RuAl(110)/FE-Hf0.5Zr0.5O2(001) (Pca2_1)/RuAl(110) junction at zero bias (short circuit), 8 cation layers, ordered alloy, CsCl-structure RuAl lattice-matched to the film, abrupt monodomain, P measured from cubic fluorite, top interface with an extra 1/2 H per outermost cation, polarization directed away from the top interface / LDA on r2SCAN+rVV10 geometries (remark: not checked against measurements; includes any change in the interface's reconstruction) / energy change from the stoichiometric interface, relative to H2 at 0 K, uncorrected: -0.84 eV per H added